First-principles data

formula; case; functional; remark; result
Si(100) 2×1 with both atoms of every dimer bearing one H; etch step (*Si)2(*SiH)SiH + H2O2(g) → (*Si)(*SiH)SiH(OH) + *Si(OH) (H2O2 breaking the Si-Si back bond), 1.18 nm² slab cell; ωB97M-V//r²SCAN+rVV10; not checked against measurements; "adsorption energy before reaction (negative if bound) -0.30 eV; reaction energy (from the separated reactants to the product) -4.27 eV"
α-cristobalite SiO2(101) with 4.9 single silanols per nm²; reaction O-H* + AlMe2(OiPr) → O-AlMe(OiPr)* + CH4 (first ligand exchange), 1.63 nm² cell; ωB97M-V//r²SCAN+rVV10 with a CCSD(T) cluster correction; not checked against measurements; "adsorption energy before reaction (negative if bound) -1.58 eV; reaction energy (from the separated reactants to the separated products) -3.21 eV; reaction energy (from the separated reactants to the adsorbed products, before desorption) -3.38 eV; desorption energy of the gaseous product 0.17 eV"